formula  space group  theory  result
YZrAu  #11  r2SCAN  magnitude of the Zr spin magnetic moment with spin-orbit coupling 0.25 μ_B; total spin magnetic moment with spin-orbit coupling 0.36 μB per formula unit
Rb2YOsO6  Fm-3m  r2SCAN  magnitude of the Os spin magnetic moment with spin-orbit coupling 0.23 μ_B
Li$_2$ScNpSe$_4$  #10  r2SCAN  magnitude of the Np spin magnetic moment with spin-orbit coupling 3.51 μ_B; total spin magnetic moment with spin-orbit coupling 3.88 μB per formula unit
Rb$_2$CuHgCl$_6$  #139  r²SCAN+U+rVV10  magnitude of the Cu spin magnetic moment with spin-orbit coupling 0.53 μ_B
CsTiI$_3$  #15  r²SCAN+U+rVV10  magnitude of the Ti spin magnetic moment with spin-orbit coupling 1.66 μ_B
FePd$_3$Au$_2$  #65  r2SCAN  magnitude of the Fe spin magnetic moment with spin-orbit coupling 3.51 μ_B; magnitude of the Pd spin magnetic moment with spin-orbit coupling 0.22 μ_B; total spin magnetic moment with spin-orbit coupling 4.10 μB per formula unit
LiTlPaCl6  P-31c  r²SCAN+rVV10  magnitude of the Pa spin magnetic moment with spin-orbit coupling 0.86 μ_B; total spin magnetic moment with spin-orbit coupling 0.93 μB per formula unit
RbCuIrCl$_6$  #5  r²SCAN+rVV10  magnitude of the Cu spin magnetic moment with spin-orbit coupling 0.53 μ_B; total spin magnetic moment with spin-orbit coupling 0.97 μB per formula unit